First-principles data

Crystal & Symmetry & System & Method & Remark & Result \\
\hline
wurtzite InN & P6$_3$mc & P-for-N substitution (P$_\text{N}$), isotropic average, with 1e20 neutral defects per cm³ & r²SCAN + T-matrix and Boltzmann transport & this method missed its lab check & κ$_{lat}$ at 300 K with the defects modeled as pure mass disorder 115 W/(m·K); lattice thermal conductivity at 300 K with defect scattering from force-constant changes only 72.0 W/(m·K) \\
a-SiCN:H (39 at.% H, Si$_{36}$N$_{22}$C$_{28}$H$_{54}$) & - & one CO molecule, at the bottleneck in one periodic cell, closest contact 2.32 Å between O of the gas and H of the glass, opening centred 2.1 Å from the nearest atom of the undisturbed structure & r²SCAN+rVV10 & not checked against measurements; the glass is a bond-switching model; for the intact gas, which may also react with the glass & energy barrier for permeation from the gas phase to the highest saddle point on the most favourable path through the glass 0.06 eV; energy barrier for diffusion along the easiest path through the glass (highest point minus lowest-energy site) 0.34 eV; ZPE correction to the activation energy of permeation 0.03 eV \\
gas-phase dissociation PMe2(NHtBu) → PMe2 + NHtBu & - & - & PBE0-D3(BJ)//ωB97X-D3(BJ) & not checked against measurements & bond dissociation energy at 0 K 3.10 eV \\
Mn segregated at the Σ7 (321)[$\bar{1}$11] symmetric tilt grain boundary in fcc Rh & - & lowest-energy site, one solute atom per 0.81 nm² & DFT (r2SCAN) & - & shortest Mn–Rh interatomic distance involving the solute 2.67 Å; Bader partial charge of the Mn impurity atom 0.91 e; Hirshfeld spin moment of the Mn solute 3.72 Bohr magnetons; volume of the Voronoi polyhedron around the Mn solute 13.9 Å^3 \\
e + FeI$_2$ → I + FeI+ + 2e (dissociative ionization, gas phase) & - & - & r²SCAN-D4//ωB97X-D3(BJ) & not checked against measurements; includes a large, rough spin-orbit shift & E$_{th}$ (thermochemical, 0 K) 11.02 eV \\
Be on Ta's site in amorphous Ta36Si14N50 & - & mean over sites & DFT (r2SCAN) & a learned potential made the glass & magnetic moment per Be atom 0.0 Bohr magnetons; d$_{min}$(Be–X), X = any neighbouring atom 1.65 Å \\
an O dangling bond (backed by one Si) near the interface of SiO2 on Si(110) & - & 5.8 Å into the amorphous SiO2 from interface 1, Fermi level at the VBM of Si, against H2 molecules & HISS & one site in one model; not checked against measurements & defect formation energy from the H-passivated site, charge state 0 3.24 eV; defect formation energy from the H-passivated site, charge state -1 3.10 eV \\
clean W(110) & - & reaction MoCp2H2 → C10H11Mo* + H* (by C-H scission; MoCp2H2 = bis(cyclopentadienyl)dihydridomolybdenum) at a full inhibitor layer of acetylacetone (enol) (bound by Hacac → C5H7O2* + ½ H2; 2.7 per nm²), at a gas pressure of 10 Pa, in a 1.48 nm² simulation cell & transition-state theory on rev-vdW-DF2//r²SCAN+rVV10 & not checked against measurements; assumes that the H is carried off; the inhibitors move aside, over an unknown barrier; with estimated vibrations & log10 of the net rate per site in s⁻¹ at 150 °C, for this reaction in the absence of competing ones -26.1; log10 of the net rate per site in s⁻¹ at 250 °C, for this reaction in the absence of competing ones -21.4; log10 of the net rate per site in s⁻¹ at 350 °C, for this reaction in the absence of competing ones -18.1 \\
individual cobalt atom adsorbed on Si(111) whose outermost atoms are each terminated by one chlorine atom & - & - & rev-vdW-DF2 & the same calculation in r2SCAN+rVV10 missed its lab check on barriers; the adatom is metastable, as it's lower once it enters or rearranges the surface; it may sink or react before it hops; it lies within the top layers, so is no ordinary adatom & lowest-barrier direction's hop activation energy 0.917 eV \\
a-InGaZnO$_4$ at a low density of 5.24 g/cm³ & - & O atom (bonded to 2 Ga and 1 Zn; 3.53 Å from the defect) at interstitial H (charge -1; as a hydroxyl; nearest metals Ga at 2.3 Å, Zn at 2.6 Å, Ga at 2.7 Å, Ga at 3.0 Å and In at 3.6 Å) & DFT (r2SCAN) & such values missed their lab check; a learned potential made the glass; metals trap two of the electrons, and in HSE06 such forms are almost never as stable as charge +1 & ¹⁷O quadrupole coupling constant (C_Q) 5.26 MHz; asymmetry η$_Q$ of the quadrupole coupling tensor 0.87 \\
β-Si$_3$N$_4$(0001) bearing 6.0 NH$_2$ groups and 6.0 NH groups per nm² & - & reaction N-Hf(NH2)2(NEtMe)* + NH3 → N-Hf(NH2)3* + HNEtMe (co-reactant's ligand exchange; following N-H* + Hf(NEtMe)4 → N-Hf(NEtMe)3* + HNEtMe and then N-Hf(NEtMe)3* + NH3 → N-Hf(NH2)(NEtMe)2* + HNEtMe and then N-Hf(NH2)(NEtMe)2* + NH3 → N-Hf(NH2)2(NEtMe)* + HNEtMe; the grafted Hf is bonded to one NH and one NH2 of the surface), 1.50 nm² simulation cell & transition-state theory on r²SCAN+rVV10 & this method missed its lab check on barriers & log10 of the rate constant in s⁻¹ from the adsorbed state at 300 °C 6.6; log10 of the rate constant in s⁻¹ from the adsorbed state at 400 °C 7.5 \\
amorphous form of Ga$_2$O$_3$ & - & Ga atom (bonded to 5 O; 3.71 Å from the defect) at an O vacancy (charge 0; the missing O was bonded to 3 Ga; nearest metals Ga at 1.5 Å, Ga at 1.6 Å, Ga at 2.5 Å, Ga at 3.3 Å and Ga at 3.3 Å) & DFT (r2SCAN) & such values missed their lab check; a learned potential made the glass & ⁷¹Ga QCC (C_Q) -25.5 MHz; asymmetry η$_Q$ of the quadrupole coupling tensor 0.33 \\
SiH3(NiPr2) adsorbed on bare Co(0001) & - & coverage 1.19 per nm², intact & r²SCAN+rVV10 & this method missed its lab check; at best metastable, as a reacted form is lower in r2SCAN+rVV10 & adsorption energy E$_{ads}$ (negative = exothermic) -0.88 eV \\
Zn-doped polar orthorhombic ZrO$_2$ (Pca2₁) with Zn on 3.12% of cation sites and charge-compensating vacancies on 1.56% of O sites & - & (111) film, +2% epitaxial strain, one Zr$_{31}$ZnO$_{63}$ SQS supercell & r²SCAN+rVV10 & - & effective coordination number around Zn 5.0; average first-shell bond length of Zn 2.098 Å; effective coordination number around Zr 6.5; average first-shell bond length of Zr 2.149 Å; effective coordination number around O 3.3; average first-shell bond length of O 2.149 Å \\
one Ni atom on free-standing monolayer h-BN with a single B vacancy whose 3 rim atoms are replaced by O & - & - & r²SCAN+rVV10 & not checked against measurements; an electronic state is unsure; assumes that the spin changes freely & penetration barrier through the sheet from the landing site 1.30 eV \\
B in hcp Ru at the symmetric tilt grain boundary with boundary plane (11$\bar{2}$1) and rotation axis [1$\bar{1}$00] & - & 1 solute atom per 0.84 nm² & DFT (r2SCAN) & not checked against measurements; the host has moments that may be an artifact & free-surface segregation energy from an interstitial site in bulk Ru (negative if bound), solute left where the cleavage finds it -1.62 eV \\
lone iron atom on a free-standing one-layer 1H-WSe$_2$ membrane with one missing Se atom in the top face & - & adatom arriving from the upper side, at its relaxed position, 80-atom periodic layer & HSE06+rVV10 on r²SCAN+rVV10 geometries & - & E$_{HOMO}$ − E$_{vac}$ (atom side) -4.74 eV; lowest unoccupied level relative to vacuum on the atom side -3.85 eV \\
one Re atom on free-standing monolayer 1T-SnS2 with two S vacancies, one in each face and as close as they can be & - & - & r²SCAN+rVV10 & not checked against measurements; the top is a crossing of two electronic states & penetration barrier through the sheet from the landing site 2.01 eV \\
isolated neutral Fe–Mo diatomic system & - & lowest-lying electronic state obtained & scalar-relativistic r²SCAN & - & HOMO level at 0.25 Å separation -4.62 eV; HOMO level at 0.3 Å separation -6.74 eV; HOMO level at 0.35 Å separation -7.44 eV; HOMO level at 0.4 Å separation -5.89 eV; HOMO level at 0.45 Å separation -4.37 eV; HOMO level at 0.5 Å separation -3.02 eV \\
gaseous Ru(NMe2)3 & - & name: tris(dimethylamido)ruthenium & ωB97X-D3(BJ) & - & Hirshfeld atomic charge of Ru 0.46 e; Hirshfeld partial charge on each N(CH3)2 ligand -0.15 e; Hirshfeld spin population on the Ru atom 0.90; spin population per NMe2 group (Hirshfeld) 0.04 \\
amorphous phase of In-Ga-Zn-O with 4:2:3 cation stoichiometry & - & Ga atom (bonded to 5 O at 1.79 to 2.02 Å), undefected host, quenched structure no. 4 & LAK on r²SCAN geometries & such values missed their lab check; a learned potential made the glass & ⁷¹Ga QCC (C_Q) -19.8 MHz \\
amorphous Al2O3 with 7.2 OH per nm² & - & reaction O-[C3H9Si]* + MoO2Cl2 → O-MoOCl2(O[C3H9Si])* at a full inhibitor layer of (dimethylamino)trimethylsilane (bound by SiMe3(NMe2) + H* → SiC3H9* + C2H7N; 2.7 per nm²), 1.11 nm² cell & r²SCAN+rVV10 & one patch of a glass that a learned potential made; the slab has a lower form & reacting Si-O distance at the transition state (shorter of two) 1.89 Å; TS Si···O distance, longer reacting contact 2.04 Å; TS bond length of the reacting Mo–O pair 2.03 Å \\
reaction Ni(tmeda)Cl2(g) + 8 SiH2Cl2(g) → NiSi2(s) + tmeda(g) + 6 SiHCl3(g) + 5 H2(g) & - & tmeda: tetramethylethylenediamine & optB88-vdW//rev-vdW-DF2 & this method missed its lab check, putting depositions too far uphill & reaction energy (electronic) -2.10 eV; Δ$_r$G at 200 °C, p$_i$ = 1 bar for every gas -3.75 eV; Δ$_r$G at 300 °C, p$_i$ = 1 bar for every gas -4.03 eV; Δ$_r$G at 400 °C, p$_i$ = 1 bar for every gas -4.32 eV \\
O vacancy near the amorphous HfO$_2$/amorphous InGa$_3$Zn$_2$O$_8$ interface & - & 2.0 Å from interface 1 in a-HfO$_2$, coordinated by 3 Hf and 1 Zn & hybrid DFT (HSE06) & one site in one model & integrated spin density in charge state +2 0.00 Bohr magnetons; shortest interatomic distance across the vacant site, Hf-Zn, for charge state q = +2 3.13 Å \\
star-C4 adsorbed on Si-terminated NbSi2(10-12) & - & star-C4: three bare carbon atoms around a fourth & rev-vdW-DF2 & this method missed its lab check & formation energy relative to CH$_4$(g) and H$_2$(g) 5.86 eV \\
asymmetric 42° grain boundary (1 0 0)/(3 2 0) in δ-Ni2Si & - & - & DFT (PBEsol) & not checked against measurements; may depend on the cell's size & excess energy of the grain boundary per unit area 1.05 J/m^2 \\
gas-phase electron-impact dissociative ionization PtO(OH) + e⁻ → O⁺ + Pt(OH) + 2e⁻ & - & - & CCSD(T)//ωB97X-D3(BJ) & not checked against measurements; some of this molecule's thresholds have a large triples correction; spin-contaminated & E$_{th}$ (thermochemical, 0 K) 17.93 eV \\
lutetium-doped HfO$_2$, antipolar orthorhombic phase (Pbca), 18.8% of cation sites doped, 4.69% of oxygen sites vacant as compensation & - & no applied stress, one SQS realization with cell contents Hf$_{26}$Lu$_6$O$_{61}$ & r²SCAN+rVV10 & - & volume per cation site 33.52 Å^3 \\
gas-phase dissociative ionization e⁻ + Ir(C5Me5) → Ir⁺ + C5Me5 + 2 e⁻ & - & - & B2GP-PLYP-D3(BJ)//ωB97X-D3(BJ) & not checked against measurements; a ground state's spin is unsure & E$_{th}$ (thermochemical, 0 K) 12.18 eV \\
dissociation of adsorbed SiH$_4$ into SiH$_3$* and H* on Si-terminated Mo$_5$Si$_3$(110) & - & - & harmonic transition-state theory on r²SCAN+rVV10//rev-vdW-DF2 & the same calculation in rev-vdW-DF2 missed its lab check on barriers; it probably has a faster way to split; only an estimate, as no saddle converged & base-10 logarithm of the forward reaction rate constant in s⁻¹ at 200 °C 10.6; base-10 logarithm of the forward reaction rate constant in s⁻¹ at 300 °C 11.1; base-10 logarithm of the forward reaction rate constant in s⁻¹ at 400 °C 11.4; log10 of the reverse rate constant in s⁻¹ at 300 °C, per site at unit coverages 4.7; log10 of the probability of reaction per surface impingement from the gas at 300 °C 0.0 \\
gas-phase dissociative electron attachment e⁻ + GeEt2Cl2 → GeEtCl2 + C2H5⁻ & - & - & PBE0-D3(BJ)//ωB97X-D3(BJ) & not checked against measurements & E$_{th}$ (thermochemical, 0 K) 3.48 eV \\
e + SnFBr$_2$ → F + SnBr$_2$+ + 2e (dissociative ionization, gas phase) & - & - & B2GP-PLYP-D3(BJ)//ωB97X-D3(BJ) & not checked against measurements & E$_{th}$ (thermochemical, 0 K) 12.37 eV \\